Compound & Symmetry & Case & Method & Remark & Result \\
\hline
Ti$_2$V$_2$C$_3$N (11$\bar{2}$0) & #166 & 7.4 Å thick & HLE17 & - & density of states within about 0.2 eV of the Fermi energy 0.525 states/eV per atom \\
SrMgPdAg (11$\bar{2}$0) & #160 & 4.6 Å thick & r²SCAN & - & density of states within about 0.2 eV of the Fermi energy 0.374 states/eV per atom \\
Au$_{12}$Ge (001) & #204 & 7.7 Å thick & HSE06 & - & density of states within about 0.2 eV of the Fermi energy 0.304 states/eV per atom \\
La$_3$Ni$_2$Ge$_2$ (100) & #71 & 4.3 Å thick & r²SCAN & - & density of states within about 0.2 eV of the Fermi energy 1.196 states/eV per atom \\
SbSe2 & P-3m1 & sheet, 2 layers & vdW-DF2 & - & density of states within about 0.2 eV of the Fermi energy 0.781 states/eV per atom \\
RuRh$_2$Pt (100) & #139 & 7.6 Å thick & HISS+SOC & - & density of states within about 0.2 eV of the Fermi energy 0.877 states/eV per atom \\
Ni$_4$Zn & #87 & - & optPBE-vdW & - & density of states within about 0.2 eV of the Fermi energy 1.274 states/eV per atom; DOS spin polarization near E$_F$ -53.88 %; maximum local spin moment 0.303 Bohr magnetons \\
Cu$_3$Si$_2$ (10$\bar{1}$1) & #166 & 9.3 Å thick & GGA-PBEsol & - & density of states within about 0.2 eV of the Fermi energy 0.327 states/eV per atom \\
Pt$_8$Ag (0001) & #162 & 13.6 Å thick & rVV10 & doubtful & density of states within about 0.2 eV of the Fermi energy 1.619 states/eV per atom \\
CeTiGe & #129 & - & GGA-PBEsol & - & density of states within about 0.2 eV of the Fermi energy 2.413 states/eV per atom; DOS spin polarization near E$_F$ 16.75 %; maximum local spin moment 0.156 Bohr magnetons \\
MgIr$_4$ (110) & #87 & 4.3 Å thick & GGA-PBEsol & - & density of states within about 0.2 eV of the Fermi energy 1.058 states/eV per atom \\
MnFeGe (001) & #62 & 11.2 Å thick & HSE06 & - & density of states within about 0.2 eV of the Fermi energy 0.320 states/eV per atom; DOS spin polarization near E$_F$ -25.39 %; maximum local spin moment 3.945 Bohr magnetons \\
Mg$_2$RhSi (10$\bar{1}$0) & #194 & 7.2 Å thick & HSE06 & - & density of states within about 0.2 eV of the Fermi energy 0.410 states/eV per atom \\
Sc$_2$HfGa & - & (110)-oriented slab, film thickness ~9 Å, plane indexed on the ordered lattice, Al replacing the outermost Ga atoms & GGA-PBEsol & - & density of states within about 0.2 eV of the Fermi energy 1.333 states/eV per atom \\
Cu5Sb & C2/m & - & LDA & - & density of states within about 0.2 eV of the Fermi energy 0.261 states/eV per atom \\
MgTiAu$_4$ (101) & #123 & 12.7 Å thick & r²SCAN & - & density of states within about 0.2 eV of the Fermi energy 0.693 states/eV per atom \\
LaCrAs$_2$ (11$\bar{2}$0) & #166 & 8.0 Å thick & WC & - & density of states within about 0.2 eV of the Fermi energy 0.422 states/eV per atom; DOS spin polarization near E$_F$ 50.29 %; maximum local spin moment 3.564 Bohr magnetons \\
TaRu & - & (010)-oriented slab, thickness ≈ 10 Å, Co substituted for the outermost Ru & optB86b-vdW+SOC & - & density of states within about 0.2 eV of the Fermi energy 1.147 states/eV per atom; maximum local spin moment 0.652 Bohr magnetons; maximum absolute site-resolved orbital moment m$_{orb}$ 0.080 Bohr magnetons \\
TaRh2 & Cmcm & (001) surface, 7.8 Å film & GGA-PBEsol & - & density of states within about 0.2 eV of the Fermi energy 0.796 states/eV per atom \\
NbMo$_4$ (010) & #69 & 4.5 Å thick & HSE06 & - & density of states within about 0.2 eV of the Fermi energy 0.697 states/eV per atom \\
LaRhGa & #129 & - & HSE06 & - & density of states within about 0.2 eV of the Fermi energy 0.622 states/eV per atom \\
IrPt$_2$ (10$\bar{1}$0) & #164 & 12.0 Å thick & MS0 & - & density of states within about 0.2 eV of the Fermi energy 1.476 states/eV per atom \\
Sr$_6$Sb$_3$O$_2$ (101) & #139 & 14.6 Å thick & GGA-PBEsol & - & density of states within about 0.2 eV of the Fermi energy 0.596 states/eV per atom \\
AgAl & - & (100) film, about 9 Å thick ({110} on the underlying cubic axes) & LDA & - & density of states within about 0.2 eV of the Fermi energy 0.404 states/eV per atom \\
Hf5In3 & - & (110) film, about 11 Å thick ({100} on the underlying cubic axes) & WC & - & density of states within about 0.2 eV of the Fermi energy 1.002 states/eV per atom \\
Sc5Ru4Rh & P4/mmm & (110) surface, 9.0 Å film & optB88-vdW & - & density of states within about 0.2 eV of the Fermi energy 0.873 states/eV per atom \\
Y5CuGa4 & P4/mmm & (101) surface, 10.2 Å film & r2SCAN+SOC & - & density of states within about 0.2 eV of the Fermi energy 0.782 states/eV per atom \\
CaWF$_6$ (110) & #225 & 8.9 Å thick & GGA-PBEsol & - & density of states within about 0.2 eV of the Fermi energy 1.641 states/eV per atom \\
SnSbTe$_3$ & #11 & two-dimensional structure, 2 ML & GGA-PBEsol & - & density of states within about 0.2 eV of the Fermi energy 0.508 states/eV per atom \\
SrFeN$_2$ (110) & #14 & 8.8 Å thick & N12 & - & density of states within about 0.2 eV of the Fermi energy 0.607 states/eV per atom \\
HfZrTa$_2$Se$_8$ & #12 & two-dimensional structure, 2 ML & BEEF-vdW & - & density of states within about 0.2 eV of the Fermi energy 0.389 states/eV per atom \\
Mg3TaPd4 & P4/mmm & (110) surface, 6.2 Å film & GGA-PBEsol & - & density of states within about 0.2 eV of the Fermi energy 0.502 states/eV per atom \\